Calculated properties

Task: estimate the rev-vdW-DF2 result for the elementary step C2H6* + * → C2H5* + H* on Mo(110).
Answer: C–H distance in the transition state, breaking bond 1.53 angstrom, rigid-slab imaginary frequency at the first-order saddle point, given as a positive number 878 cm^-1, net QTAIM charge on the adsorbate in the transition state -0.41 e and zero-point energy correction to the forward activation energy -0.16 eV

Task: estimate the rev-vdW-DF2 result for the elementary step CH2CHCHCH2O* + * → CH2CHCCH2O* + H* on Ru(10-15).
Answer: C–H distance in the transition state, breaking bond 1.58 angstrom, rigid-slab imaginary frequency at the first-order saddle point, given as a positive number 576 cm^-1, net QTAIM charge on the adsorbate in the transition state -0.99 e and zero-point energy correction to the forward activation energy -0.20 eV